{"compound": "hexagonal PrPdZn", "space_group": "P-62m", "system": "compare: structure", "method": "LDA against the same structure relaxed again", "energy in LDA above the lower structure in its try's report [meV per atom]": 17}
{"compound": "Heusler CuAuZn2", "system": "compare: structure", "method": "LDA against the same structure relaxed again", "energy in LDA above the lower structure in its try's report [meV per atom]": 22}
{"compound": "B1 scandium monosulfide", "system": "compare: structure", "method": "LDA against the same structure relaxed again", "energy in LDA above the lower structure in its try's report [meV per atom]": 19}
{"compound": "orthorhombic calcium metaborate", "space_group": "Pbcn", "system": "compare: structure", "method": "LDA against the same structure relaxed again", "energy in LDA above the lower structure in its try's report [meV per atom]": 59}